Calculated properties

monoclinic Li3Ca2IrO6 in C2/m
functional: r2SCAN
formation enthalpy: -2.13 eV/atom

orthorhombic Cu8Zn2Al in Immm
functional: r2SCAN
mean atomic volume: 12.7 A^3/atom

C6H8N12Zn in P-1
functional: r²SCAN+rVV10
formation enthalpy: 0.08 eV/atom

hexagonal gallium iodate in P63
functional: r2SCAN
energy offset between the first and second valence bands: 0.00 eV

tetragonal Cu5SeS2 in I4/mmm
functional: r²SCAN+rVV10
number of electrons in occupied 3d states per Cu atom: 9.7
centroid of the occupied Cu 3d PDOS (E_F = 0): -2.68 eV
number of electrons in occupied 4p states per Se atom: 4.8
centroid of the occupied Se 4p PDOS (E_F = 0): -4.80 eV
number of electrons in occupied 3p states per S atom: 4.7
centroid of the occupied S 3p PDOS (E_F = 0): -3.58 eV

rhombohedral Sc3Ir4Zn in R-3m
functional: r2SCAN
Fermi-level density of states g(E_F) in the presence of SOC: 0.35 per eV per atom
cohesive energy with SOC: 5.76 eV/atom

triclinic Ba2NiTe4O10Cl2 in P-1
functional: r²SCAN+U shifted to the HSE06 gap
static index of refraction (electronic only): 1.93
electronic dielectric constant: 3.73
n at 589 nm: 1.98
zero-frequency electronic birefringence Δn(0): 0.150
Δn(589 nm): 0.167
Abbe number (ν_d): 29

orthorhombic Hf6ZrIn in Amm2
functional: r2SCAN
avg. Bader charge (Hf): 0.13 e
avg. Bader charge (Zr): 0.51 e
avg. Bader charge (In): -1.32 e

orthorhombic Gd2Co3Ga9 in Cmcm
functional: r2SCAN
avg. Bader charge (Gd): 1.42 e
avg. Bader charge (Co): -0.54 e
avg. Bader charge (Ga): -0.14 e

cubic HoBe13 in Fm-3c
functional: r2SCAN
mean Bader basin volume V_Bader of Ho: 15.4 Å³
mean Bader basin volume V_Bader of Be: 8.9 Å³

triclinic C11H9F3RuS in P-1, 99Ru Mössbauer spectrum
functional: r²SCAN+rVV10
Ru IS vs. Ru metal: -0.60 mm/s
nuclear quadrupole coupling constant of ruthenium: 0.89 mm/s
V_zz at the Ru nucleus: 11.4 ×10²¹ V/m²
electric field gradient asymmetry η at the ruthenium nucleus: 0.17

tetragonal V2MoCo in P4/mmm
functional: r2SCAN
relative change in magnetic moment per unit volumetric strain, (dM/M)/(dV/V): 1.38
modulus of hydrostatic compression: 217 GPa

La2GdAuO6 in P-1
functional: r2SCAN
formation enthalpy: -2.89 eV/atom

monoclinic CsK2TiF6 in P21/c
functional: r²SCAN+U
conduction-band effective mass along a: 45 m_0

Sr3SnN in P63/mmc
functional: r²SCAN+rVV10
formation enthalpy: -0.80 eV/atom

orthorhombic KPbVO4 in Pnma
functional: r2SCAN
electron density-of-states effective mass: 8.4 m_0
effective conduction band density of states (300 K): 6.1e+20 cm^-3
energy offset of the second conduction band from the first: 0.00 eV
hole eff. mass: 1.8 m_0
m_dh*: 4.9 m_0
300 K effective density of valence-band states N_V: 2.7e+20 cm^-3